C diffusion along the Σ17 (530)[001] symmetric tilt grain boundary in bcc Mo; r²SCAN (remark: this method missed its lab check); E(substitutional C) − E(most stable C state there): 1.60 eV; energy of interstitial C above the most favourable C configuration there: 0.00 eV
grain-boundary diffusion of C along the (11-22)[1-100] symmetric tilt boundary of hcp Ru; r²SCAN (remark: this method missed its lab check); E(substitutional C) − E(most stable C state there): 2.09 eV; energy of interstitial C above the most favourable C configuration there: 0.00 eV